Crystal & Symmetry & Case & Method & Surface energy [J/m2] \\
\hline
ZnCd$_2$MgS$_4$ & Cm & (010) slab, 4.0 Å thick film & PBEsol & 0.38 \\